DFT results

Within DFT-r2SCAN, Ba₂PdPt₄Sb₃ (space group P4̄m2) is found to have a plasma frequency ω_p of 3.82 eV, a root-mean-square Fermi velocity of 5.14 ×10⁵ m/s, a ρ·λ of 17.9 ×10⁻¹⁶ Ω m², a ħω_p,min of 2.90 eV, a maximum plasma frequency of 4.21 eV and a ρ_0λ along the best axis of 15.0 ×10⁻¹⁶ Ω m².
Within DFT-r2SCAN, MgAg₇In₄ (space group P1̄) is found to have a plasma frequency ω_p of 5.24 eV, a root-mean-square Fermi velocity of 9.50 ×10⁵ m/s, a ρ·λ of 18.4 ×10⁻¹⁶ Ω m², a ħω_p,min of 4.91 eV, a maximum plasma frequency of 5.79 eV and a ρ_0λ along the best axis of 15.6 ×10⁻¹⁶ Ω m².
Zr₃Nb₂Ge₃ (space group P6₃/mcm) was studied in DFT-r2SCAN, where its plasma frequency ω_p equals 2.60 eV, its root-mean-square Fermi velocity equals 2.94 ×10⁵ m/s, its ρ·λ equals 24.1 ×10⁻¹⁶ Ω m², its ħω_p,min equals 2.04 eV, its maximum plasma frequency equals 3.46 eV and its ρ_0λ along the best axis equals 17.0 ×10⁻¹⁶ Ω m².
Within DFT-r2SCAN, Ba3AgGa2 (space group Cmmm) is found to have a plasma frequency ω_p of 3.58 eV, a root-mean-square Fermi velocity of 5.81 ×10⁵ m/s, a ρ·λ of 23.0 ×10⁻¹⁶ Ω m², a ħω_p,min of 2.70 eV, a maximum plasma frequency of 4.18 eV and a ρ_0λ along the best axis of 16.5 ×10⁻¹⁶ Ω m².
Y₂IrCuGa₄ (space group Amm2) was studied in DFT-r2SCAN, where its plasma frequency ω_p equals 3.73 eV, its root-mean-square Fermi velocity equals 5.19 ×10⁵ m/s, its ρ·λ equals 19.7 ×10⁻¹⁶ Ω m², its ħω_p,min equals 2.70 eV, its maximum plasma frequency equals 4.84 eV and its ρ_0λ along the best axis equals 12.0 ×10⁻¹⁶ Ω m².
Sr₃Ir₄Zn₂ (space group C2/m) was studied in DFT-r2SCAN, where its plasma frequency ω_p equals 2.34 eV, its root-mean-square Fermi velocity equals 2.65 ×10⁵ m/s, its ρ·λ equals 28.6 ×10⁻¹⁶ Ω m², its ħω_p,min equals 1.69 eV, its maximum plasma frequency equals 2.68 eV and its ρ_0λ along the best axis equals 20.7 ×10⁻¹⁶ Ω m².
Ca₃Pd₂Ag₇ (space group R3̄m) was studied in DFT-r2SCAN, where its plasma frequency ω_p equals 5.13 eV, its root-mean-square Fermi velocity equals 7.31 ×10⁵ m/s, its ρ·λ equals 14.3 ×10⁻¹⁶ Ω m², its ħω_p,min equals 5.09 eV, its maximum plasma frequency equals 5.21 eV and its ρ_0λ along the best axis equals 13.6 ×10⁻¹⁶ Ω m².
Within DFT-r2SCAN, Ca₂ZnGa₂ (space group C2/m) is found to have a plasma frequency ω_p of 3.65 eV, a root-mean-square Fermi velocity of 4.31 ×10⁵ m/s, a ρ·λ of 17.3 ×10⁻¹⁶ Ω m², a ħω_p,min of 3.04 eV, a maximum plasma frequency of 4.29 eV and a ρ_0λ along the best axis of 12.9 ×10⁻¹⁶ Ω m².